First-principles data

InAl7N8 in P4/mmm, (001) plane strained biaxially by +3%, remaining dimensions unchanged / HSE06@PBE / calculated smallest direct gap: 4.143 eV
Ba2TiSnO6 in P4/mmm / MS2 / calculated smallest direct gap: 2.430 eV
Hf2SnO6 in Immm / HSE06 / calculated smallest direct gap: 3.534 eV
Hf2SSe3, freestanding sheet / PBEsol / calculated smallest direct gap: 0.708 eV